First-principles data

[r2SCAN meta-GGA] Zr2Ta2Rh (110) surface (I4/mmm, #139), 9.4 Å film: average nearest-neighbor distance ⟨d_NN⟩ = 2.717 Å, separation of the film's two opposite outermost atomic planes = 7.086 Å, shortest interatomic distance = 2.677 Å
[r2SCAN meta-GGA] SrLa3Al8 (P3m1, #156), Ga_Al (site 1 of 4), 1 in 24: a = 5.758 Å, cell length c = 9.478 Å, average bond length at the dopant site (6 nearest neighbors) = 2.899 Å, volume change per atom = -0.058 %
[MACE-MPA-0 (machine-learned potential)] Zr3Ti2NbNi9 (Cm, #8): ΔH_mix relative to Ti2Nb4Ni9 (Cm) and Zr4Ti2Ni9 (Cm) = 4.364 meV/atom
[r2SCAN meta-GGA] GdNiAl (P-62m, #189): electronic density of states near the Fermi level (within about 0.2 eV) = 0.719 states/eV per atom, spin polarization P close to the Fermi level = 2.99 %, modulus of rigidity (Hill average) = 37.00 GPa, VRH-averaged elastic modulus E = 98.15 GPa, C11 = 133.1 GPa, C12 = 58.59 GPa
[r2SCAN meta-GGA] SrLa2ZrO6 (R3): K_0 = 111 GPa
[GGA-PBEsol] PuRu (Pm-3m), (110) surface, 11.7 Å film (remark: doubtful): electronic density of states near the Fermi level (within about 0.2 eV) = 2.755 states/eV per atom, spin polarization P close to the Fermi level = 75.21 %, largest single-site spin moment (m_max) = 5.101 μB
[GGA-PBEsol] La3Pd3Ge (010) surface (Imm2, #44), 6.5 Å film: theoretical E_gap = 0.0 eV
[HLE17] gold, vanadium substitutional, 1 in 27: electronic density of states near the Fermi level (within about 0.4 eV) = 0.336 states/eV per atom, spin polarization P close to the Fermi level = 19.90 %, largest single-site spin moment (m_max) = 3.104 μB
[DFT-LDA] WCo2Pt (I-4m2, #119): electronic density of states near the Fermi level (within about 0.2 eV) = 1.119 states/eV per atom, average band velocity magnitude at E_F = 2.260 10⁵ m/s, spin polarization P close to the Fermi level = -40.10 %, largest single-site spin moment (m_max) = 0.822 μB
[r2SCAN+D3(BJ)-ATM] trirutile Ta2VO6, Al_V, 1 in 4 (remark: not the ground state; doubtful: the moment doesn't fit the electron count, so bands are partly filled on this k-mesh): theoretical maximum gap around the Fermi energy = 0.388 eV, theoretical occupied-unoccupied gap = 0.000 eV
[MACE-MPA-0 (machine-learned potential)] rhombohedral NdOF (R-3m), (11-20) surface, 5.9 Å film: E_surf = 1.0 J m⁻²
[EAM (force field)] CoPtNi2 (100) surface (I4/mmm, #139), 3.6 Å film: E_surf = 2.4 J m⁻²
[r2SCAN+D3(BJ)] Mg2CdTe3 (Cc), I substituting for Te (site 1 of 3), 1 in 18 (remark: doubtful: it includes the strain energy of another functional's geometry): substitution energy = 1.3 eV
[LDA+SOC] U2Ni2Sn (P4/mbm): electronic density of states near the Fermi level (within about 0.4 eV) = 2.177 states/eV per atom, largest single-site spin moment (m_max) = 0.545 μB, max. abs. orbital moment on a single atom = 0.462 μB
[GGA-PBEsol] Cs2NpBr6 (Fm-3m), Cl substituting for Br, 1 in 24 (remark: not the ground state): theoretical occupied-unoccupied gap = 0.000 eV
[WC] Ru2RhPt (P4mm), (110) surface, 7.6 Å film: electron work function = 5.1 eV